When tetragonal CdO6Sn5 (P4mm) (at the lattice parameters of Sn5ZnO6) is calculated with PBE+D3(BJ), the near-Fermi-level density of states (DOS, window half-width ≈ 0.4 eV) is 0.151 states/eV per atom. We ran MS2 on rhombohedral Bi2Te3 (R-3m) and found that its computed minimum direct band gap is 0.261 eV. In the lab, it shows a smallest direct gap of 0.18 eV. When orthorhombic BiKO6Ru2 (Imm2) is calculated with HSE, the computed energy band gap is 0.00 eV. When orthorhombic B6La3Mn8 (Fmmm) is calculated with GGA-PBE, the computed k-mesh bandgap (can be wider than the actual bandgap, values under 0.1 eV given as 0) is 0.00 eV. When trigonal CGeSiSn (P3m1) ((0001) biaxial strain, ε = -2%) is calculated with optB88-vdW, the near-Fermi-level density of states (DOS, window half-width ≈ 0.2 eV) is 0.051 states/eV per atom, the elastic strain energy is 11.28 meV atom⁻¹ and the average in-plane stress (tensile positive) is -4.852 GPa. We ran GGA-PBE on rhombohedral Hf8O13 (R-3) (at the lattice parameters of Ti8O13) and found that its computed minimum direct band gap is 0.398 eV. We ran vdW-DF2 on trigonal Ga3InSSe3 (P3m1) (uniaxial strain ∥ [1-100]: +4.5%) and found that its elastic strain energy is 9.611 meV atom⁻¹ and its uniaxial stress (tension positive) is 2.292 GPa. When Pb2HfGeN4 (Cm) (+3% uniaxial strain along [100]) is calculated with GGA-PBE, the volume per atom is 17.1 Å³/atom.